Simulation summary

Calculations on a shorted capacitor of polar (Pca21) HfO2 (001) between Ti-ended TiN(111) electrodes (8 cation planes thick, rock-salt TiN strained to fit the film, abrupt single-domain model, polarization counted from cubic fluorite, with 1/2 F added for each outermost cation at its top interface, polarized away from the top interface, at the interface that the polarization points away from) with r2SCAN+rVV10 (remark: not checked against measurements) yield a signed distance from the film's outermost cation plane to its outermost oxygen atom (outward positive) of 1.79 Å.

Calculations on a polar orthorhombic Hf$_{0.5}$Zr$_{0.5}$O$_2$(111) thin film (space group Pca2_1) with platinum (111) top and bottom electrodes shorted together (6 cation planes thick, ordered alloy, fcc Pt strained to fit the film, abrupt single-domain model, polarization counted from cubic fluorite, with 1/2 O removed and 1/2 N added for each outermost cation at its top interface, polarized toward the top interface, at the interface that the polarization points toward) with r2SCAN+rVV10 (remark: not checked against measurements; an electrode reconstructed) yield a signed distance from the film's outermost cation plane to its outermost oxygen atom (outward positive) of 0.73 Å.